{"compound": "Si self-diffusion along the Σ3 (112)[1-10] symmetric tilt grain boundary in diamond-cubic Si", "system": "charge 0", "method": "r²SCAN", "remark": "not checked against measurements", "vacancy formation energy of Si [eV]": 3.35, "self-interstitial formation energy E_f^SIA of Si [eV]": 2.43}